DFT results

At the SevenNet-l3i5+D3(BJ) (machine-learned potential) level, Ba2LuPO6 (space group Fm-3m, #225) shows a compression modulus of 184 GPa.
At the Stillinger-Weber (force field) level, CdS (space group R3m, #160) (+1.5% biaxial strain in the (0001) plane) shows a lowest optical phonon frequency at Γ (imaginary shown as negative) of 53.66 cm⁻¹.
According to DFT-PBEsol, Zr7Mo (space group P4/mmm, #123) (on the lattice of Ta7Mo) has a ⟨dNN⟩ of 2.799 Å and a mean distance between the Zr site and its first-shell neighbors of 2.959 Å.
At the GW (G₀W₀@PBE) level, YSeCl (space group F-43m, #216) (on the lattice of LaSeCl) shows a computed direct band gap of 3.824 eV and a median optical transition energy of 6.577 eV.
According to DFT (LDA), zinc-blende GaSb (space group F-43m) has a mean atomic volume of 28 A^3/atom.
At the DFT-PBEsol level, Bi2O2Se (space group I4/mmm, #139) (+2% biaxial strain in the (100) plane) shows a lowest optical phonon frequency at Γ (imaginary shown as negative) of 21.31 cm⁻¹.
As measured, unstrained GaAs0.5Sb0.5 (alloy, F-43m) has a band gap of 0.81 eV. At the mBEEF level, Ga2AsSb (space group Cm, #8) (-3% uniaxial strain along [100]) shows a computed direct band gap of 0.394 eV.
According to HSEsol, Al5AsSb4 (space group R3m, #160) (at 3 GPa) has a computed bandgap of 1.3 eV.
According to PET-OMat-S (machine-learned potential), YNi3Zn2 (space group Cmmm, #65) (remark: without LO-TO splitting) has a highest-frequency Γ mode without LO–TO splitting of 300 cm⁻¹.
At the DFT-r2SCAN level, CsAuCdSe2 (space group Cmme, #67) (+1.5% biaxial strain in the (001) plane) shows an energy difference ΔE with respect to the unstrained lattice of 1.002 meV atom⁻¹ and a mean biaxial stress (tension positive) of 0.332 GPa.
Experiment gives unstrained SrCu2O2 (I41/amd) a band gap of 3.3 eV (298 K). At the AM05 level, SrCu2O2 (space group I41/amd) (+1.5% biaxial strain in the (001) plane, other dimensions held) shows a computed bandgap of 1.8 eV.
According to PET-OMat-S+D3(BJ) (machine-learned potential), AlSiS3 (space group P-31m, #162) (on the lattice of InSiS3) has a lowest optical phonon frequency at Γ (imaginary shown as negative) of 126.9 cm⁻¹.
At the GFN1-xTB (tight binding) level, Ga2AlAs3 (space group P3m1, #156) shows a mean atomic volume of 23 A^3/atom.
At the DFT-PBEsol level, RbSiH2 (space group C2, #5) shows a one-third of the trace of the high-frequency dielectric tensor of 3.560 and a polarization-averaged long-wavelength refractive index of 1.887.
At the DFT-HSE06 level, Fr2CsI3Cl6 (space group C2/m, #12) shows an energy relative to the composition-weighted average of FrICl2 and CsICl2 in their R-3m forms of 0.127 meV atom⁻¹.
According to DFT (LDA), MgSnNi2 (space group Fm-3m, #225) has a formation energy per atom of -0.3 eV atom⁻¹.
At the DFT-r2SCAN level, NiCr2SnO6 (space group R3) shows a net magnetization of 0.4 μ_B/atom.
At the DFT-PBEsol level, TiSe2 (space group Pnma, #62) shows a lowest optical phonon frequency at Γ (imaginary shown as negative) of 40.13 cm⁻¹.
According to SevenNet-l3i5 (machine-learned potential), Cr2Ta2C3 (space group C2/m) (+3% biaxial strain in the (010) plane) has a lowest optical phonon frequency at Γ (imaginary shown as negative) of 78.73 cm⁻¹.
Experiment gives Bi2Te3 (R-3m) a smallest direct gap of 0.18 eV. According to r2SCAN+D3(BJ), rhombohedral Bi2Te3 (space group R-3m) has a computed direct band gap of 0.700 eV.
According to DFT-r2SCAN, Ba2TaSnO6 (space group P4/mmm, #123) (at 4 GPa) has a computed bandgap of 0.0 eV.
At the DFT-PBEsol level, Au2SiS3 (space group Cmc2_1, #36) shows a computed direct band gap of 1.419 eV.
According to DFT-r2SCAN, BaSrPt2Ga2Sn4 (space group Amm2, #38) has a lowest optical phonon frequency at Γ (imaginary shown as negative) of 58.92 cm⁻¹.
According to DFT-r2SCAN, ZrSn3S7Se (space group R3m, #160) has a formation energy per atom of -0.8 eV atom⁻¹.